First-principles data

ScCuO3 (space group Pbcm) by HSE06 -> calculated electronic band gap 2.40 eV
monoclinic SbAsTe3 (space group Pm), Pm configuration, 50% heteroatomic pairs by Hartree-Fock -> calculated electronic band gap 4.08 eV
L12 TiPd3 (space group Pm-3m), -3.6% uniaxial strain along [111], other dimensions held by HSE12s -> calculated electronic band gap 0.00 eV
monoclinic Ni3SbI3 (space group Pm) by r2SCAN -> Ni-site bond length averaged over the 4 nearest neighbours 2.499 Å
cubic CoRu7 (space group Fm-3m) by HSE06 -> calculated electronic band gap 0.00 eV
orthorhombic Al2ScBP4 (space group Imm2) by r2SCAN -> ΔEf -0.30 eV per atom
tetragonal Sn2LaKO6 (space group P4/mmm), uniaxial [100] strain of +1.2% by r2SCAN -> strain energy 1.433 meV/atom, applied uniaxial stress (σ > 0 for tension) 3.083 GPa
AuGaSSe (space group P3m1) by rev-vdW-DF2 -> lowest zone-center optical phonon frequency (negative if imaginary) 36.78 cm⁻¹
D022 Pt3V, +1.5% equibiaxial strain in (100) by LDA -> calculated electronic band gap 0.00 eV
rhombohedral calcium tin oxide (CaSnO3) (space group R-3) by r2SCAN -> C33 183.4 GPa, C44 61.23 GPa, Poisson's ratio from the Hill-averaged bulk and shear moduli 0.305, polycrystalline longitudinal elastic wave velocity vl 6.572 km/s, transverse elastic wave velocity in the polycrystal 3.479 km/s, ΘD (elastic) 486.6 K [lab value: CaSnO3 (orthorhombic, Pnma): longitudinal speed of sound = 6.97 km/s (polycrystal); CaSnO3 (perovskite structure, Pnma): transverse speed of sound = 3.87 km/s (polycrystal)]
Ir7Ni3 (space group C2/m), +1.5% biaxial strain in the (001) plane by BEEF-vdW (remark: doubtful) -> total magnetic moment per atom 0.24 μB/atom
tetragonal Mo5Si3 (space group I4/mcm), at 6 GPa by LDA -> density of states within about 0.4 eV of the Fermi energy 0.638 states/eV per atom